crystal  theory  remark  log10 doping limit (cm⁻³)
4H-SiC, doped with 10^17 cm⁻³ B, grown at 1200 °C with anion share 1  VASP (PBEsol)  in holes, at the solubility limit  17.72
ZnTe (dopant: As, doping density: 10^18.35/cm³, growth: 950 °C at anion share 0.42)  VASP (PBEsol)  in holes, at the solubility limit  20.27